Computed values

r2SCAN+rVV10 with HSE06 band edges gives ZnTe(100) on top of BaZnO₂(011̄2) a valence offset (film less substrate) of 2.20 eV and a conduction offset (film less substrate) of 0.258 eV.
r2SCAN+rVV10 with HSE06 band edges gives orthorhombic SrZrO₃(010) on top of LaOS(201) a valence offset (film less substrate) of -2.67 eV and a conduction offset (film less substrate) of 0.122 eV.
r2SCAN+rVV10 with HSE06 band edges predicts that PbF₂(111) on top of GaAs(111)A, coincidence cell 3 has a valence offset (film less substrate) of -3.99 eV and a conduction offset (film less substrate) of 0.133 eV.
r2SCAN+rVV10 with HSE06 band edges predicts that Bi₂Se₃(0001) on top of MgTi₂O₅(001) has a valence offset (film less substrate) of 0.431 eV and a conduction offset (film less substrate) of -3.80 eV.
r2SCAN+rVV10 with HSE06 band edges predicts that TeO₂(101) on top of WSe₂(0001) has a valence offset (film less substrate) of -1.90 eV and a conduction offset (film less substrate) of 0.807 eV.
r2SCAN+rVV10 with HSE06 band edges predicts that NaH(100) on top of SrTiO₃(100) has a valence offset (film less substrate) of 0.0100 eV and a conduction offset (film less substrate) of 1.57 eV.
r2SCAN+rVV10 with HSE06 band edges gives Pnma BaH2(100) on P63/mmc WSe2(0001) a valence offset (film less substrate) of -0.582 eV and a conduction offset (film less substrate) of 1.89 eV.
r2SCAN+rVV10 with HSE06 band edges gives SiO₂(101) (P4₁2₁2) on top of PtF₄(100) a valence offset (film less substrate) of -0.957 eV and a conduction offset (film less substrate) of 3.30 eV.
r2SCAN+rVV10 with HSE06 band edges predicts that F-43m GaSb(110) on F-43m ZnTe(110) has a valence offset (film less substrate) of 0.791 eV and a conduction offset (film less substrate) of -0.629 eV. Experimentally, the interface of GaSb with ZnTe has a valence band offset of 0.34 eV (in size, crystalline ZnTe on GaSb(110), photoemission) and a conduction band offset of 1.25 eV (ZnTe's edge is the higher, (110) face, crystalline ZnTe on GaSb(110), photoemission).
r2SCAN+rVV10 with HSE06 band edges gives Pnma GeSe(100) on P63mc AlN(10-10) a valence offset (film less substrate) of 1.53 eV and a conduction offset (film less substrate) of -2.79 eV.
r2SCAN+rVV10 with HSE06 band edges predicts that Pmc21 AlInN2(110) [wurtzite (10-10)] on R-3m RbLuS2(0001) has a valence offset (film less substrate) of -2.04 eV and a conduction offset (film less substrate) of -2.76 eV.
r2SCAN+rVV10 with HSE06 band edges predicts that LaOS(201) on top of GaAs(100), coincidence cell 2 has a valence offset (film less substrate) of -1.05 eV and a conduction offset (film less substrate) of 0.157 eV.